Calculated properties

## InGaZnO₄ in a low-density amorphous state at 4.75 g/cm³, O atom (bonded to 1 In, 1 Ga and 1 Zn; 3.09 Å from the defect) at interstitial H (charge -1; as H on metal; nearest metals Ga at 1.6 Å, In at 2.6 Å, Zn at 2.7 Å, In at 3.4 Å and Ga at 3.6 Å)
DFT (r2SCAN) results
remark: such values missed their lab check; a learned potential made the glass; usually not the lowest form at this charge; the sign means little, as η is near 1
¹⁷O C_Q: 5.57 MHz
asymmetry parameter of the nuclear quadrupole interaction: 0.94